* CuAlW2O8 (C2/c): HSEsol mean electron effective mass 1.57 electron masses
* VNi5 (No. 123): hybrid DFT (HSE06) net magnetic moment 0.62 μB per atom